DFT results

* short-circuited NbN(111)/Pca2_1-HfO2(001)/NbN(111) heterostructure with each electrode terminated by its N plane, monodomain film of 8 cation layers, rocksalt NbN electrodes strained to the film lattice, sharp interfaces, P relative to cubic fluorite: HSE06 band edges on the r2SCAN+rVV10 line-up (remark: this method missed its lab check; an electrode reconstructed) electron injection barrier at the electrode from which the polarization points away 3.48 eV, electron Schottky barrier height with polarization pointing toward the interface 4.51 eV, Φ_p (P pointing away from the interface) 2.76 eV, hole injection barrier at the electrode to which the polarization points 1.73 eV
* MnP-type NiSi (011) twin boundary with Al in place of Ni, 1.51 solute atoms/nm²: RPBE (remark: not checked against measurements) ΔE_seg, most stable site, referenced to the like site in bulk NiSi (negative for binding) -0.58 eV
* freestanding ZrO2 membrane with (111) faces and 5 cation layers, derived from the polar oIII polymorph (Pca2_1), polar axis [001], 4 added O (peroxo) per side per 46 Å² cell: r2SCAN+rVV10 (remark: not checked against measurements) effective CN in cation plane 1, counted from the surface toward which the polarization points 7.5, effective CN in cation plane 2, counted from the surface toward which the polarization points 6.4, effective CN in cation plane 3, counted from the surface toward which the polarization points 6.5, effective CN in cation plane 4, counted from the surface toward which the polarization points 6.3, effective CN in cation plane 5, counted from the surface toward which the polarization points 7.3
* gas-phase reaction SnCl3(NEt2) → SnCl3(NHEt) + C2H4: transition-state theory on r2SCAN-D4//PBE0-D3(BJ) (remark: not checked against measurements) log10(k∞/s⁻¹) at 200 °C -13.0, log10(k∞/s⁻¹) at 300 °C -8.3, log10(k∞/s⁻¹) at 400 °C -5.1
* reaction MoCp2Cl* + Al(CH3)3Cl* → Mo(CH3)Cp2Cl* + Al(CH3)2Cl* on Mo(110): harmonic transition-state theory on RPBE//rev-vdW-DF2 (remark: a pose with a barely broken bond is lower; close to its periodic image, so may depend on the cell's size; the barrier may be far too high, as the path may not begin at the reactant's lowest pose; only an estimate, as no saddle converged) log10(k_f/s⁻¹) at 200 °C, per site at unit coverages -16.6, log10(k_f/s⁻¹) at 300 °C, per site at unit coverages -11.8, log10(k_f/s⁻¹) at 400 °C, per site at unit coverages -8.4
* Ir(111) with 5.9×10¹⁴ cm⁻² Cl adsorbed on the terrace, etch step *IrCl3 + *Cl → IrCl4(g) (the Ir is an adatom, and takes Cl from the terrace), 1.02 nm² surface cell: r2SCAN+rVV10 (remark: the open-shell product is less sure) ΔZPE for the step to the separated products -0.04 eV
* gas-phase dissociative attachment (e + Ru(CO)2 → CO + Ru(CO)⁻): CCSD(T)//ωB97X-D3(BJ) (remark: not checked against measurements; spin-contaminated) thermochemical threshold E_th(0 K) 0.57 eV
* a-SiCN:H (39 at.% H, Si36N22C28H54), one NO molecule, lowest-energy interstitial site of one cell, centre 2.31 Å from the nearest pristine host atom, shortest contact with the host N···H 2.27 Å: r2SCAN+rVV10 (remark: not checked against measurements; the glass is a bond-switching model; the search can miss sites where the gas takes an electron or reacts) solution energy E_sol (gas-phase reference, negative = bound) -0.28 eV, ZPE correction to the solution energy 0.03 eV
* a shorted capacitor of wurtzite Al0.75Y0.25N (0001) between Ta-ended TaN(111) electrodes, 8 cation planes thick, ordered alloy with zigzag chains of the rarer cation, rock-salt TaN strained to fit the film, abrupt single-domain model: HSE06 band edges on the r2SCAN+rVV10 line-up (remark: this method missed its lab check; the electrode is strained by up to 7.8%; an electrode reconstructed) electron injection barrier at the electrode from which the polarization points away 1.13 eV, electron Schottky barrier height with polarization pointing toward the interface 1.51 eV, Φ_p (P pointing away from the interface) 2.92 eV, hole injection barrier at the electrode to which the polarization points 2.53 eV
* the aqueous cleavage of the B-F bond of [B(OH)F2-F]⁻ by OH⁻, 3 further explicit waters, etchant at 1 mol/L, dissociative path: ωB97M-V/SMD//B3LYP-D4 (remark: this method missed its lab check; continuum solvation is poor at so high a charge) ΔG of the reactant complex vs. separated reactants (25 °C) 32.1 kJ/mol, Gibbs energy of the first transition state relative to the separated reactants (B-F breaks, 25 °C) 80.6 kJ/mol, ΔG of INT relative to isolated reactants at 25 °C (bond broken, vacated site empty) 64.5 kJ/mol, ΔG of TS2 vs. separated reactants (B–O formation, 25 °C) 83.4 kJ/mol, product-complex free energy at 25 °C, referenced to the free reactants -7.9 kJ/mol
* Sn-doped polar orthorhombic HfO2 (Pca2₁) with Sn on 6.25% of cation sites, unstressed, one Hf30Sn2O64 SQS, uniform polarization inversion, polar → tetragonal → reversed polar: GGA-PBEsol (remark: not checked against measurements) barrier height for polarization switching 78.0 meV per formula unit, energy of the switched state relative to the initial state, with the dopant sites unchanged 0.6 meV per formula unit, spontaneous polarisation along c, taken as half the switched charge 52.9 μC/cm²
* amorphous TiO2 surface with an OH density of 4.1 nm⁻², reaction [C5H6N]* + Ru(tmm)(CO)3 → [C5H6N]Ru(tmm)(CO)2* + CO (Ru(tmm)(CO)3 = tricarbonyl(trimethylenemethane)ruthenium) at a full inhibitor layer of pyridine (bound by pyridine + H* → C5H6N*; 1.4 per nm²), 1.46 nm² surface unit cell, gas-phase pressure of 10 Pa: transition-state theory on r2SCAN+rVV10 (remark: not checked against measurements; a product has no bond to the surface, and might desorb; from a constrained structure, not a true saddle; one patch of a glass that a learned potential made; other bonds change too; the reference layer relaxed to a lower form; with estimated vibrations) log10 of the net turnover frequency in s⁻¹ at 150 °C, neglecting competing reactions -21.1, log10 of the net turnover frequency in s⁻¹ at 250 °C, neglecting competing reactions -17.1, log10 of the net turnover frequency in s⁻¹ at 350 °C, neglecting competing reactions -14.4
* pristine Ru(0001), reaction Hf(MeCp)2Me(OMe) → C14H19HfO* + H* (by C-H scission; Hf(MeCp)2Me(OMe) = methoxo(methyl)bis(methylcyclopentadienyl)hafnium) at a full inhibitor layer of 3-hexyne (bound by hexyne → C6H9* + ½ H2; 3.2 per nm²), 1.57 nm² supercell: r2SCAN+rVV10 r‡(C–H) for the reacting atoms 1.85 Å, r‡(H–Ru) for the reacting atoms 2.05 Å, r‡(C–Ru) for the reacting atoms 2.51 Å
* amorphous In-Ga oxide (In:Ga = 1:2), O atom (bonded to 3 Ga at 1.83 to 1.95 Å), defect-free, quenched sample 2: r2SCAN with semicore states (remark: such values missed their lab check; a learned potential made the glass) ¹⁷O quadrupole coupling C_Q (eQV_zz/h) 6.11 MHz
* Cl in place of one W atom in the top plane of the W(110) surface, Cl relaxes off the site: RPBE on rescaled rev-vdW-DF2 geometries (remark: the same calculation in rev-vdW-DF2 missed its lab check on pure metals) substitutional formation energy E_f (μ_Cl from gaseous HCl minus 1/2 H2, μ_W from bulk solid W) -0.12 eV, energy of segregation from the corresponding site 4.4 Å deep to this site (negative if favorable) -5.61 eV
* ClF3 adsorbed on Si0.5Ge0.5(100)-(2×1), with one H on each dimer atom, coverage 0.82 per nm², intact: RPBE-D3//r2SCAN+rVV10 (remark: not checked against measurements; one random arrangement of the alloy; at best metastable, as a reacted form is lower in r2SCAN+rVV10) adsorption energy (negative if bound) -0.54 eV
* cyclo[CH2CH2CH2CHCH] adsorbed on Si-terminated Mo5Si3(110): optB88-vdW//rev-vdW-DF2 (remark: the same calculation in rev-vdW-DF2 missed its lab check) adsorption energy E_ads (negative = bound) -1.56 eV, ΔE_f [CH4(g)/H2(g) reference] 3.25 eV
* In adatom on free-standing single-layer hexagonal BN with a four-atom vacancy (one N plus its three nearest neighbours) whose 6 rim atoms are singly H-terminated: rev-vdW-DF2 on r2SCAN+rVV10 geometries (remark: not checked against measurements) activation energy for penetration of the sheet from the site where it lands 1.66 eV
* bromellite (BeO), hydrogen interstitial (H_i), most stable configuration on the diffusion path: HSE06 (remark: not checked against measurements) lowest principal value of the defect elastic dipole, q = -1, Fermi energy at the valence-band maximum (expansion positive) 8.3 eV, elastic dipole P_mid (intermediate eigenvalue, positive for outward expansion of the crystal), charge -1, E_F = VBM 10.0 eV, most positive principal value of the elastic dipole tensor for charge state -1, Fermi level pinned at the VBM (positive for an expansive defect) 10.0 eV
* the reaction AlH(CH3)2* → Al(CH3)2* + H* on Al/Ni-terminated NiAl(110) precovered with 8.5 CO per nm², 0.94 nm² cell: RPBE//rev-vdW-DF2 (remark: this method puts whole depositions too far uphill; the products may have a lower form, or attract) reaction energy with each species adsorbed separately -0.51 eV
* ZnO:Ga (P6_3mc, N_Ga = 5.9×10²⁰ cm⁻³, substitutional on 1.39% of the Zn sublattice), periodic charge-neutral doping, pristine r2SCAN lattice constants, SOC not included: r²SCAN (remark: not checked against measurements) E_F − E_CBM of the pure host at equal electron concentration with a homogeneous compensating background charge 0.872 eV
* fcc Al Σ17 [001](530) symmetric tilt GB: RPBE (remark: the same calculation in r2SCAN missed its lab check) specific grain boundary energy 0.470 J m⁻²
* hydrogen interstitial defect in a-Ga-Zn-O, Ga/Zn = 2/1, structure 5, 168 atoms per cell: HISS + transition-state theory with r2SCAN prefactors (remark: a learned potential made the glass; the activation energy is too high, to judge by measurements) lg(D / cm² s⁻¹) at 100 °C for q = +1 -17.9, lg(D / cm² s⁻¹) at 200 °C for q = +1 -14.4, lg(D / cm² s⁻¹) at 300 °C for q = +1 -12.2, lg(D / cm² s⁻¹) at 400 °C for q = +1 -10.7
* the gas-phase dissociative ionization e⁻ + nHexNH2 → CH3CH2CH2CH2CH2CH2⁺ (rearranged) + NH2 + 2 e⁻, parent molecule: hexylamine: r2SCAN-D4//ωB97X-D3(BJ) thermochemical threshold E_th(0 K) 10.15 eV
* intermediate in the aqueous cleavage of the Si-Si bond of Si(SiH3)2(OH)-SiH3 (a cluster model of silicon) by HF with acetic acid, 3 further explicit waters, etchant at 1 mol/L, its parts already together, associative path; at this point: adduct: ωB97M-V/SMD//B3LYP-D4 Si-Si Wiberg bond order (bond to the leaving group) 0.79, IAO charge on the central Si atom 0.76 e, charge of the departing Si atom in the intrinsic atomic orbital basis 0.15 e, Wiberg bond order (WBO) of the new silicon–fluorine bond 0.34
* corundum-type Ga2O3, magnesium dopant on a gallium site (MgGa): DD-RSH-CAM (remark: a charge may not be stable; this method missed its lab check on levels) PL FWHM (300 K, electron capture, initial charge 0) 0.79 eV
* Cu lattice-matched in-plane to an Pd(110) substrate: GGA-PBEsol (remark: the same calculation in r2SCAN+rVV10 missed its lab check on wetting) energy per atom to add ML 1, referenced to strain-free bulk metal (negative if wetting) -0.27 eV, per-atom energy of added monolayer 2 with the unstrained bulk metal as zero 0.18 eV, change in surface free energy from the first ML at 0 K, with the metal chemical potential set to the bulk metal -0.41 J m⁻², E_b(1 ML) = (E_slab + N E_atom − E_ML/slab)/N 4.35 eV, energy of the substrate-capped first monolayer relative to the uncapped overlayer, per film atom 0.13 eV
* the first transition state in the aqueous cleavage of the Zn-O bond of Zn(OH)(H2O)2-OGa(OH)2(H2O) (a cluster model of an oxide of In, Ga, Zn or Sn, such as IGZO or ITO) by HF with H3O⁺, 3 further explicit waters, etchant at 1 mol/L, its parts already together, a path on which the metal first binds the new group; at this point: Zn-F forms: ωB97M-V/SMD//B3LYP-D4 Zn–O(leaving group) Wiberg bond index 0.17, IAO charge on the central Zn atom 1.58 e, charge of the departing O atom in the intrinsic atomic orbital basis -0.97 e, Zn-F Wiberg bond order (forming bond) 0.04
* AlAs, oxygen dopant on an arsenic site (OAs), q = -1, O relaxed off-site, no electron–phonon scattering, defect density 1e20 cm⁻³: PBEsol (partly with r2SCAN force constants) + T-matrix and Boltzmann transport (remark: the same calculation in r2SCAN missed its lab check on dopants that give free carriers; the defect's scattering is probably a little low) κ_L at 200 K 36.8 W m⁻¹ K⁻¹, κ_L at 400 K 22.2 W m⁻¹ K⁻¹, κ_L at 600 K 16.2 W m⁻¹ K⁻¹
* CoCl adsorbed on Co/Si-terminated CoSi(100) precovered with 15.4 Si per nm², 1.56 nm² cell: optB88-vdW//rev-vdW-DF2 (remark: the same calculation in rev-vdW-DF2 missed its lab check on clean surfaces; the surface itself rearranges; the layer rearranges into a higher form than its reference, and a lower one may exist; an adsorbed state may be short-lived; the layer is metastable) formation energy (reference species: Co(s), HCl(g), H2(g)) -1.35 eV
* OH-terminated amorphous SiO2 (4.1 OH nm⁻²), etch step (*O)2SiF2 + H(g) → (*O)SiF2• + *OH (H• breaking the Si-O back bond, from the O side; once the site has reacted with 1 HF), initial bond lengths of one Si at the site: Si–F 1.57, 1.58 Å and Si–O 1.60, 1.61 Å, 1.61 Å bond cleaved, 1.45 nm² cell: r2SCAN+rVV10 (remark: one patch of a glass that a learned potential made; one site of one small amorphous model; the surface is metastable, as it has a lower form) new O-H bond length in the product 0.98 Å
* product complex for the gas-phase abstraction reaction MoOF4 + CH3 → MoOF3 + CH3F, doublet state: r2SCAN-D4//ωB97X-D3(BJ) (remark: not checked against measurements) relative enthalpy at 298 K (vs. separated reactants) -42.2 kJ/mol